[DD-PBE0 on HSE06 geometries] beta-Si3N4 [P63/m], Rh on Si's site, charge -1, spin 1, about C1 symmetry, nucleus: N with 2 Si at 1.65 to 1.66 Å and 1 Rh at 2.05 Å, 2.05 Å from the atom with the most spin: isotropic ¹⁴N hyperfine coupling a = 14.9 MHz, axial ¹⁴N hyperfine coupling b (A∥ = a + 2b) = 3.36 MHz, quadrupole coupling eQVzz/h of ¹⁴N = -1.68 MHz, net spin on the atom (in its Voronoi cell) = 0.172 electrons
[optB88-vdW//rev-vdW-DF2] formation of W(s), O2(g) and 2 HCl(g) from WO2Cl2(g) and H2(g) (remark: this method missed its lab check, putting depositions too far uphill): electronic reaction energy = 5.92 eV, reaction free energy with each gas at 1 bar (200 °C) = 5.27 eV, reaction free energy with each gas at 1 bar (300 °C) = 5.13 eV, reaction free energy with each gas at 1 bar (400 °C) = 5.00 eV
[HSE06 ΔSCF on r2SCAN+rVV10 geometries] TiO2(001) (anatase, hydroxylated, terminal OH at 4.7 nm⁻²), surface O atom (bonded to H and Ti, and to Ti of the adsorbate; donating an H bond to O; 0.2 Å below the adsorbate-free surface's top heavy atom) beside the adsorbed product of the step O-H* + TiF4 → O-TiF3* + HF, coverage 0.78 per nm² (remark: its lab check passed, but had no case like this; the real surface's full reconstruction is left out; the product may have lower forms): core-level O 1s binding energy (from the vacuum level of the adsorbate-free surface, calibrated to one measured line) = 536.97 eV, core-level O 1s binding-energy shift (relative to the substrate's own line) = 1.21 eV
[HSE06 on r2SCAN geometries] amorphous In-Ga-Zn oxide (In:Ga:Zn = 1:3:6), Zn atom (bonded to 4 O; 2.78 Å from the defect) at interstitial H (charge -1; as a hydroxyl; nearest metals Ga at 2.3 Å, Zn at 2.3 Å, Zn at 2.6 Å, Zn at 2.7 Å and Zn at 2.8 Å) (remark: such values missed their lab check; a learned potential made the glass; metals trap two of the electrons, and in HSE06 such forms are almost never as stable as charge +1): quadrupole coupling C_Q of ⁶⁷Zn = 26.0 MHz
[PBEsol with a finer k-mesh on r2SCAN+rVV10 geometries] wurtzite Al0.86Sc0.14N(0001) capacitor with N-terminated MoN(0001) electrodes under short-circuit boundary conditions, 8 cation planes thick, ordered alloy with zigzag chains of the rarer cation, NiAs-type MoN strained to fit the film, abrupt single-domain model (remark: the same calculation in HSE06 missed its lab check; an electrode reconstructed; sensitive to spin): electron barrier (interface that the polarization points away from) = 2.34 eV, electron barrier (interface that the polarization points toward) = 3.03 eV, hole barrier (interface that the polarization points away from) = 1.08 eV, hole barrier (interface that the polarization points toward) = 0.38 eV
[HSE06 ΔSCF on r2SCAN geometries] beta-gallium sesquioxide [C2/m], defect pair of a substitutional magnesium impurity at the gallium site and a substitutional tin impurity at the gallium site, charge 0, on the Ga site with 6 O at 1.94 to 2.07 Å, atom: Mg with 6 O at 1.99 to 2.17 Å, part of the defect (remark: such values missed their lab check, which had only other elements; the frozen core may make Mg's shifts 10 to 20% too large): core-level Mg 2p binding-energy shift (relative to Mg on Ga's site at charge -1) = 0.46 eV
[rev-vdW-DF2] Ir(cyclo[CCHCHCHCH]) adsorbed on Al/Ir-terminated IrAl(110) precovered with 4.9 AlCl per nm², 1.02 nm² cell (remark: this method missed its lab check on clean surfaces; the layer rearranges into a higher form than its reference, and a lower one may exist; an adsorbed state may be short-lived): formation energy (against Ir(s), CH4(g) and H2(g)) = 5.15 eV, change in adsorption energy from the clean surface (positive if weaker) = -1.07 eV
[HSE06 on r2SCAN geometries] a-In-Ga-O (cation ratio In:Ga = 2:1), In atom (neighbours O at 2.14, 2.17, 2.19, 2.23, 2.30 and 2.34 Å; nearest metal In at 3.10 Å; 2.68 Å from the defect) at interstitial H (charge +1; as a hydroxyl; nearest metals In at 2.4 Å, In at 2.4 Å, In at 2.7 Å, Ga at 2.7 Å and Ga at 2.9 Å) (remark: such values missed their lab check, which had only other elements; a learned potential made the glass): quadrupole coupling C_Q of ¹¹⁵In = 56 MHz, field-gradient asymmetry η = 0.46
[optB88-vdW//rev-vdW-DF2] C2H5 adsorbed on the Rh(111) surface with 1.9 preadsorbed Cp ligands per nm², 1.57 nm² cell (remark: the same calculation in rev-vdW-DF2 missed its lab check on clean surfaces; the clean surface's cell may differ in width): change in adsorption energy from the clean surface (positive if weaker) = -0.01 eV
[binary-encounter-Bethe (BEB) theory on G0W0 levels//ωB97X-D3(BJ)] gaseous AsH2(vinyl), name: vinylarsine (remark: not checked against measurements): electron energy at the peak of the ionization cross section = 64 eV
[r2SCAN+rVV10//rev-vdW-DF2] the reaction Si2H6* → 2 SiH3* on Si-terminated C54-TiSi2(111) precovered with 15.4 F per nm², 1.36 nm² cell (remark: the same calculation in rev-vdW-DF2 missed its lab check on clean surfaces' barriers; the surface itself rearranges; the layer rearranges into a lower form than its reference; it may split as it lands; the layer has a lower arrangement that the search missed; counts from the reactant's rearranged layer; the top may be too high, as its layer is in a higher form than the reactant's; may include a further rebuilding of the surface; only an estimate, as no saddle converged): activation barrier from the adsorbed reactant = 3.11 eV
[r²SCAN] titanium monoaluminide [P4/mmm], free-standing (111) nanofilm (thickness 2.31 nm), indices of the four-atom cell, 10 atomic layers (remark: a lower magnetic state may have been missed; magnetic here, unlike the bulk, perhaps spuriously; functionals differ widely on its moments): density of states at the Fermi level = 0.678 states/(eV atom)
[DD-PBE0 on HSE06 geometries] hafnium zirconate [Pc], defect pair of a substitutional magnesium impurity at the hafnium site and a substitutional tungsten impurity at the hafnium site, polar orthorhombic phase, Hf and Zr in alternate (001) planes, charge -1, spin 1/2, about C1 symmetry, nucleus: Zr with 7 O at 2.02 to 2.26 Å, 3.44 Å from the atom with the most spin (remark: hardly checked against measurements for such a metal; the isotropic part lacks core polarization): axial ⁹¹Zr hyperfine coupling b (A∥ = a + 2b) = 0.55 MHz
[TASK on r2SCAN geometries] vanadium-doped silicon (Fd-3m) with a substitutional dopant concentration of 3.9×10²⁰ cm⁻³ (0.781 at.%), periodic array of neutral dopants, at the undoped r2SCAN lattice, no spin-orbit coupling (remark: not checked against measurements; its carriers are neither clearly free nor bound; the valence band edge is ill-defined): shift on doping of the lowest level into which the valence band edge splits (minority spin) = -0.358 eV, spectral weight of the lowest level into which the valence band edge splits (minority spin) = 15 %, shift on doping of the second-lowest level into which the valence band edge splits (minority spin) = 0.079 eV, spectral weight of the second-lowest level into which the valence band edge splits (minority spin) = 82 %
[HSE06] O vacancy near the interface of a HfO2 and SiO2 bilayer on Si(110), HfO2 outermost, 0.1 Å into the amorphous HfO2 from interface 2, the first interface of SiO2 with HfO2, at a site bonded to 2 Hf + 1 Si, Fermi level at the VBM of Si, against O2 molecules (remark: one site in one model; a nearby site is lower; a lower state of another sort isn't counted; a lower structure may be missing; not checked against measurements): formation energy (charge +2) = 5.03 eV
[r2SCAN+rVV10] Zn/Hf co-substituted AlN in the layered hexagonal phase, kept flat, with cation-site fractions of 8.33% and 8.33%, respectively, clamped to the wurtzite phase's (0001) plane at -3% biaxial strain, one quasi-random Al40Zn4Hf4N48 cell (remark: not checked against measurements): lattice constant a = 3.067 Å, lattice constant c = 4.772 Å
[r2SCAN+rVV10] GaN(10-10) (clean surface), etch step CF3I(g) → CF3 (on 1 Ga) + I (on 1 Ga), where the CF3 is held only through its F, with no bond from its C to the surface (CF3I breaking its C-I bond), 0.99 nm² cell: zero-point correction to the activation barrier (from the adsorbed state) = -0.04 eV, zero-point correction to the transition-state energy (relative to the separated reactants) = -0.03 eV, zero-point correction to the adsorption energy before reaction = 0.01 eV
[r2SCAN ΔSCF on HSE06 geometries] HfO2/SiO2/strained-Si0.75Ge0.25(001) stack (Si in-plane lattice parameter), O atom (bonded to 2 Si at 1.61 to 1.63 Å with an angle of 148°; 2.1 Å from the defect's centre; at the Si0.75Ge0.25/SiO2 interface at the channel's lower face) at a Si dangling bond (backed by two Ge and one O) with added Cl (charge 0; 0.5 Å into the amorphous SiO2 from the Si0.75Ge0.25/SiO2 interface at the channel's lower face) in a stack (remark: atoms' shifts narrowly missed their lab check; one small model of the interface; the alloy is an ordered stand-in): core-level O 1s binding-energy shift (relative to the mean line inside the amorphous SiO2 on the channel's upper face without the defect) = -1.09 eV
[rev-vdW-DF2] CH3CCH on the mixed aluminum/ruthenium-terminated RuAl (110) surface: zero-point energy change on adsorption = 0.06 eV, net Bader charge on the adsorbate = -1.20 e, work function change on adsorption (one adsorbate per 1.01 nm²) = -0.44 eV, highest harmonic wavenumber of the adsorbate = 2991 cm-1
[PBEsol on r2SCAN geometries] additional gallium atom in the amorphous ZrO2 matrix, charge +1, Fermi level at mid-gap, mean over cells' lowest sites (remark: not checked against measurements; a learned potential made the glass): solution energy (against bulk Ga) = 0.13 eV, solution energy (against a free Ga atom) = -2.93 eV
[r2SCAN ΔSCF] monoclinic hafnium(IV) oxide [P2_1/c], defect pair of a substitutional barium impurity at the hafnium site and a substitutional silicon impurity at the hafnium site, charge -2, atom: Ba with 9 O at 2.38 to 3.36 Å, part of the defect (remark: such values missed their lab check, which had only other elements): core-level Ba 3d binding-energy shift (relative to Ba on Hf's site at charge -2) = 0.54 eV, initial-state part of the Ba 3d shift (relative to Ba on Hf's site at charge -2) = 0.53 eV, final-state (screening) part of the Ba 3d shift (relative to Ba on Hf's site at charge -2) = 0.01 eV
[LAK on r2SCAN geometries] a-InGaZnO (In:Ga:Zn = 3:1:2), O atom (bonded to 1 Ga and 3 Zn; 2.65 Å from the defect) at interstitial H (charge -1; as H on metal; nearest metals In at 1.8 Å, Zn at 2.0 Å, Ga at 2.7 Å, In at 2.8 Å and Zn at 2.9 Å) (remark: such values missed their lab check; a learned potential made the glass; usually not the lowest form at this charge; includes a lasting rearrangement of the glass): quadrupole coupling C_Q of ¹⁷O = 3.78 MHz
[RPBE on r2SCAN geometries] molybdenum hemicarbide [Pbcn], substitutional beryllium impurity at the molybdenum site (remark: not checked against measurements): solution energy (against bulk Be and bulk Mo) = 1.24 eV
[r²SCAN] H interstitial in an amorphous Sn-Zn mixed oxide (Sn:Zn = 2:1 by moles of metal), mean over sites (remark: a learned potential made the glass; not checked against measurements; the RPA puts such levels lower in energy): transition level below conduction band (+1/-1, counting only the hydride at -1) = -1.35 eV